1. YAgCu [I4mm, No. 107]: r²SCAN D(E) averaged from about 0.2 eV below to about 0.2 eV above EF 0.389 states/eV per atom, average band velocity magnitude at EF 5.938 10⁵ m/s
2. YIrBi [P-62m, No. 189], (10-10) face, 13.1-Å-thick slab: r²SCAN D(E) averaged from about 0.2 eV below to about 0.2 eV above EF 0.532 states/eV per atom